Simulation summary

We ran PBEsol at r2SCAN's lattice on a defect pair of a vanadium-on-Si substitution and a S-on-C substitution in 4H-carborundum [P6$_3$mc] (4H, q = 0, Cs (nearly C_3v)) and found that its ⟨d(S–Si)⟩ over 3 Si neighbors of the defect S is 2.184 angstrom.